First-principles data

When a neutral N vacancy (next to 1 Ge and 3 Si) in ordered Sn0.5GeSi1.5N4 [R-3m, #166] (28 atoms/cell) is calculated with DFT (LDA), the calculated widest gap near the Fermi level is 0.512 eV and the calculated gap between filled and empty levels is 0.000 eV.

We ran revPBE0 on Cs2PdF4 [P4/mmm] and found that its calculated widest gap near the Fermi level is 4.833 eV and its calculated gap between filled and empty levels is 4.833 eV.

We ran DFT-r2SCAN on Ba2Cu3VS6 [C2/c] and found that its calculated widest gap near the Fermi level is 0.801 eV and its calculated gap between filled and empty levels is 0.801 eV.

When potassium barium bismuth oxide (KBa2BiO) [P4/mmm, #123] is calculated with r2SCAN+D3(BJ)-ATM, the calculated widest gap near the Fermi level is 0.529 eV and the calculated gap between filled and empty levels is 0.529 eV.

When Al replacing Zn (site 4 of 5) in ordered Hg0.375Zn0.625S [Pm, #6] (1 out of 10) is calculated with DFT-PBEsol, the calculated widest gap near the Fermi level is 0.680 eV and the calculated gap between filled and empty levels is 0.000 eV.

When Na replacing Si (site 2 of 2) in 4H-silicon carbide (1 out of 16) is calculated with DFT (LDA) (remark: doubtful), the calculated widest gap near the Fermi level is 0.830 eV. As measured, undoped SiC (4H, P63mc) has a band gap of 3.26 eV (indirect).

When F replacing O (next to 1 V) in iron vanadate [Imma, #74] (1 out of 16) is calculated with DFT-r2SCAN, the calculated widest gap near the Fermi level is 0.558 eV and the calculated gap between filled and empty levels is 0.558 eV. As measured, undoped FeVO4 (phase I, P-1) has a band gap of 2.1 eV.

When the neutral H interstitial in calcium indium gallium fluoride (CaInGaF6) [P312, #149] (27 atoms/cell) is calculated with DFT-r2SCAN, the calculated widest gap near the Fermi level is 2.366 eV and the calculated gap between filled and empty levels is 1.233 eV.